Within DFT-r2SCAN, Hf2W4Mo2Si15As (Amm2) is found to have an a-axis lattice constant of 6.504 Å, a cell parameter along the b axis of 6.498 Å and a lattice constant c of 15.99 Å.

HfTa₄Nb₂C₇ (P-1, #2) was studied in MGGAC, where its DOS near EF (about ±0.4 eV) equals 0.281 states/eV per atom.

ScVO₃ (Pnma, #62) was studied in r2SCAN+rVV10, where its maximum local spin moment equals 1.589 μB.

Within PET-OMat-S (machine-learned potential), chromium replacing molybdenum (site 3 of 4) in Mo₂SSe₃ (Pmm2, #25) (site fraction 1/8) (remark: doubtful: it includes the strain energy of another functional's geometry) is found to have a ΔE_sub of 0.7 eV.

A neutral Hf vacancy (site 2 of 2) in Hf2TiMo3N6 (P1) (36-atom cell) was studied in DFT-r2SCAN, where its DOS near EF (about ±0.4 eV) equals 0.354 states/eV per atom.

CV2 (P-3m1) was studied in r2SCAN+SOC, where its DOS near EF (about ±0.4 eV) equals 0.524 states/eV per atom.

a (100)-oriented Mg₅Se₄Te surface (I-4m2, #119) (8.6-Å-thick slab) was studied in DFT-r2SCAN, where its IP equals 5.8 eV.

AgZnVO₄ (I-4, #82) was studied in DFT-PBEsol (remark: without LO-TO splitting), where its highest phonon wavenumber at q = 0 (without LO–TO splitting) equals 827 cm⁻¹.

AgCuCdSnSe₄ (C2, #5) was studied in DFT-HSE06, where its calculated bandgap equals 0.6 eV.

Within HSE12, the (110) surface of Y5IrZn4 (P4/mmm) (4.9 Å film) is found to have a calculated bandgap of 0.0 eV.

Nitrogen replacing oxygen in La₃BiO (R-3m, #166) (site fraction 1/9) was studied in MS0 (remark: doubtful: it includes the strain energy of another functional's geometry), where its ΔE_sub equals 2.7 eV.

Gold replacing aluminum (site 5 of 5) in TiAl₃ (I4/mmm, #139) (4.17% Au doping) was studied in DFT-HSE06, where its DOS near EF (about ±0.4 eV) equals 0.327 states/eV per atom.

a (100)-oriented LaCuNiGe₂ surface (I-4m2, #119) (8.3-Å-thick slab) was studied in DFT-PBEsol, where its γ_surf equals 1.5 J m⁻².

Within PET-OMAD-S (machine-learned potential), Y₂SbTe (P4/mmm, #123) is found to have a lowest zone-centre optic mode frequency (negative when imaginary) of 50.92 cm⁻¹.

Within DFT-HSE06, BaMgPtGe₂ (I-4m2, #119) is found to have a calculated bandgap of 0.0 eV.

Neutral hydrogen in an interstitial position in Sr₂PtPd₃ (R-3m, #166) (24 atoms per supercell) was studied in DFT-PBEsol, where its DOS near EF (about ±0.4 eV) equals 0.483 states/eV per atom.

Within DFT-PBEsol, a (110)-oriented Ti₃InAl₂ surface (P4/mmm, #123) (6.1-Å-thick slab) is found to have a DOS near EF (about ±0.2 eV) of 1.309 states/eV per atom.

Scandium replacing strontium in SrCaAg₂ (P4/mmm, #123) (site fraction 1/8) was studied in DFT-PBEsol, where its DOS near EF (about ±0.4 eV) equals 0.672 states/eV per atom.

a (001)-oriented Gd2S3-type Y₂O₃ surface (Pnma, #62) (19.2-Å-thick slab) was studied in WC, where its IP equals 4.0 eV.

The (100) surface of Mn5Co (Cmmm) (7.0 Å film) was studied in MEAM (force field), where its γ_surf equals 1.6 J m⁻².

Y₈ZnAl₂ (C2/m, #12) was studied in PBEsol+SOC, where its DOS near EF (about ±0.4 eV) equals 1.105 states/eV per atom.

a (11-20)-oriented BaCaCu₂Si₂ surface (P-3m1, #164) (4.1-Å-thick slab) was studied in DFT-HSE06 (remark: doubtful: it includes the strain energy of another functional's geometry), where its γ_surf equals 0.9 J m⁻².

A neutral Pd vacancy (next to 4 Al and 8 Pd) in MoPd6Al (P4/mmm) (32-atom cell, from the pure elements) was studied in PET-OMat-S (machine-learned potential), where its E_form equals 1.7 eV.

a (110)-oriented ZrWO₄ surface (I4₁/amd, #141) (5.2-Å-thick slab) was studied in DFT-PBEsol, where its calculated bandgap equals 0.0 eV.